amorphous InGaZnO_x (In/Ga/Zn molar ratio 1/3/6), O atom (bonded to 1 In, 1 Ga and 2 Zn; 2.68 Å from the defect) at an O vacancy with one H 2.3 Å away (charge -1; as H on metal; the missing O was bonded to 1 Ga and 3 Zn; the metals nearest to the vacant site are Ga at 1.5 Å, Zn at 1.7 Å, Zn at 1.7 Å, Zn at 2.6 Å and In at 3.4 Å) by r²SCAN (remark: not checked against measurements; a learned potential made the glass; metals trap two of the electrons, and in HSE06 such forms are almost never as stable as charge +1; without the cell's charged background, about 0.2 eV higher per unit of positive charge; with the core hole its sign may differ) → initial-state oxygen 1s core-electron binding energy minus its mean value in the film without defects -0.17 eV, initial-state O 1s core-level shift (CLS) from the same atom's binding energy in the pristine structure -0.16 eV
inward diffusion of N at the Si-terminated NbSi2(10-12) surface, the most weakly bound atom of an adsorbed layer of 4.9 N atoms/nm² (5 per cell), with the others left on the surface, from its most stable site on the surface to that up to 2.15 Å deep by RPBE on rescaled rev-vdW-DF2 geometries (remark: not checked against measurements) → overall classical barrier height (ZPE excluded) 1.09 eV
H diffusion toward the bulk at the Ru(10-10) surface, θ_H = 14.4 nm⁻² (10 atoms/cell), least-bound adatom, IS: lowest on-surface minimum, FS: lowest subsurface minimum at depth ≤ 2.15 Å, rest of the adlayer still adsorbed by RPBE on rescaled rev-vdW-DF2 geometries (remark: not checked against measurements; the saddle leads to a state with another adatom moved) → overall classical barrier height (ZPE excluded) 1.13 eV
MgO, Li$_{\mathrm{Mg}}$–V$_{\mathrm{Mg}}$ pair, charge 0, spin 1/2, about C2v symmetry, nucleus: Mg with 6 O at 2.02 to 2.32 Å, 2.32 Å from the atom with the most spin, mean of 4 alike by r²SCAN on HSE06 geometries → C$_{Q}$(²⁵Mg) 8.66 MHz, local spin population from Voronoi analysis -0.002 electrons
substitutional Cu on an Ga site near the amorphous Al$_{2}$O$_{3}$/amorphous InGaZnO$_{4}$ interface, within a-InGaZnO$_{4}$, 0.5 Å beyond interface 2, first shell of 5 O by TASK (remark: one site in one model; shallow levels aren't counted) → stable charge state at the VBM of amorphous InGaZnO$_{4}$ 0.00 e, stable charge q with the Fermi energy at the amorphous InGaZnO$_{4}$ conduction-band edge -1 e
monoclinic Ga$_{2}$O$_{3}$, Li$_{\mathrm{Ga}}$–Ti$_{\mathrm{Ga}}$ pair, charge 0, spin 1/2, on the Ga site with 4 O at a mean 1.84 Å and the Ga site with 6 O at a mean 2.00 Å, about C1 symmetry, nucleus: Ga with 4 O at 1.82 to 1.89 Å, 1.89 Å from the atom with the most spin by DD-PBE0 on HSE06 geometries → nuclear quadrupole coupling constant (NQCC) of gallium-69 -24.0 MHz, local spin population from Voronoi analysis -0.006 electrons
cubic InAl$_{3}$As$_{4}$ [P-43m], Fe$_{\mathrm{In}}$, chemically ordered alloy by HSE06 (remark: this method missed its lab check on levels) → ZPL of the conduction-band-to-defect transition (initial charge state 0) 1.46 eV, reorganization energy for electron capture by the q = 0 defect 0.13 eV, mean phonon energy E$_{ph}$ for capture of an electron by the 0 charge state 38 meV, lower bound on the electron–phonon coupling strength (Huang–Rhys S) for electron capture at defect charge 0 3.4, classical nonradiative multiphonon (NMP) barrier for electron capture in charge state 0 3.44 eV, emission maximum assuming radiative electron capture by a center of charge 0 1.33 eV
amorphous InGaZnO_x (In/Ga/Zn molar ratio 2/3/1), In atom (with a share of the trapped electrons; neighbours O at 2.12, 2.23, 2.36 and 2.37 Å; nearest metal Zn at 2.66 Å; 3.88 Å from the defect) at an O vacancy with one H 6.0 Å away (charge -1; as H on metal; the missing O was bonded to 1 In and 2 Ga; the metals nearest to the vacant site are In at 2.0 Å, Zn at 2.3 Å, Ga at 2.5 Å, Ga at 3.0 Å and In at 3.1 Å) by HSE06 ΔSCF on r²SCAN geometries (remark: not checked against measurements; a learned potential made the glass; it may ionize in a larger cell; metals trap two of the electrons, and in HSE06 such forms are almost never as stable as charge +1; without the cell's charged background, about 0.2 eV higher per unit of positive charge) → E$_{B}$(In 3d) − ⟨E$_{B}$(In 3d, defect-free film)⟩ -0.39 eV